First-principles data

r²SCAN+rVV10 run on amorphous phase of Ta₃N₅, reaction Ta-N + H2O → Ta-OH + H-N of one molecule with one Ta-N bond, pre-reaction complex at one 2.06 Å bond chosen for its low TS energy, attacked Ta coordinated by 6 N, leaving N by 3 Ta at 103° and 119° to that bond (remark: a learned potential made the glass; other bonds change too) finished: distance from the attacked Ta to the leaving N = 2.11 Å, distance from the attacked Ta to the molecule's O = 3.23 Å, distance from the molecule's O to the transferred H = 1.00 Å, distance from the leaving N to the transferred H = 1.84 Å